Simulation summary

Compound; Symmetry; Case; Theory; Remark; Isotropic ⁹¹Zr hyperfine coupling a [MHz]
monoclinic ZrO2; P21/c; Ge on Zr's site next to N on O's site, charge 0, spin 1/2, on the O site with 3 Zr at a mean 2.09 Å, about C1 symmetry, nucleus: Zr with 6 O at 2.03 to 2.27 Å and 1 N at 2.28 Å, 2.28 Å from the atom with the most spin; HSE06; "this charge is never the stable one; the isotropic part is numerically unsure by about 3 MHz; the isotropic part lacks core polarization"; 14.2